First-principles data

At the r²SCAN level, Ta₂CAs (No. 160) shows a colour CIELAB (L*) of 73, a colour CIELAB (a*) of -2, a colour CIELAB (b*) of -1 and a colour CIELAB (C*) of 2. According to r²SCAN, BaIr₄Se₈ (No. 12) has an electron mass (at 6° from c) of 0.60 m_e, an electron mass (along b) of 1.1 m_e and an electron mass (at 6° from the normal to the bc plane) of 3.3 m_e. According to r2SCAN+rVV10, C₁₄H₁₆CdN₁₀O₈ (No. 2) has a distance to the next valence band of 0.02 eV. According to r2SCAN+rVV10, C₁₄H₁₈N₄O₄S₂ (No. 2) has an electron density of states mass of 8.0 m_e, an effective density of conduction states at 300 K of 5.6e+20 per cm³, a distance to the next conduction band of 0.65 eV, a hole mass of 26 m_e, a hole density of states mass of 14 m_e and an effective density of valence states at 300 K of 1.3e+21 per cm³. At the r²SCAN level, Hf₅TaN₆ (No. 12) (remark: metallic, and in good metals electrons carry most of the heat) shows a bulk over shear modulus of 1.88, a longitudinal sound speed of 5.95 km/s, a transverse sound speed of 3.32 km/s, a mean sound speed of 3.70 km/s, a Debye temperature of 489 K and a minimum lattice thermal conductivity of 1.4 W/(m K). At the r²SCAN level, NaTl (No. 63) shows an interband ε2 (3 eV) of 4.8 and an interband ε2 (5 eV) of 2.1. At the r²SCAN level, perovskite YRuO₃ shows an elastic constant (C44) of 49.7 GPa, an elastic constant (C55) of 109 GPa and an elastic constant (C66) of 89.6 GPa. According to r²SCAN, U₂Fe₃Si₅ (No. 72) has a sizes of spin moments (with spin-orbit coupling, U) of 1.89 μB.